formula, symmetry, functional, result
InAgCu2, No. 44, r2SCAN meta-GGA, elastic constant C11 116 GPa; elastic constant C12 110 GPa; elastic constant C13 110 GPa; elastic constant C22 162 GPa; elastic constant C23 70.6 GPa; elastic constant C33 157 GPa
NiGe, No. 191, r2SCAN meta-GGA, Bader volume averaged over Ni sites 11.2 Å3; Bader volume averaged over Ge sites 16.6 Å3